First-principles data

The (001) surface of Li4SeO5 [C2/c] (3.9 Å film) was studied in r2SCAN, where its conduction band minimum below the vacuum level equals 2.15 eV.
The (10-11) surface of MgZn2N2 [P-3m1] (10.2 Å film) was studied in optPBE-vdW, where its conduction band minimum below the vacuum level equals 3.72 eV.
The (010) surface of Cd4S3Te [Cm] (8.5 Å film) was studied in BLYP, where its conduction band minimum below the vacuum level equals 3.70 eV.
Within r2SCAN, Cd4HgS4Se (0 1 0) [Imm2, orthorhombic] (8.3 Å thick) is found to have a conduction band minimum below the vacuum level of 4.37 eV.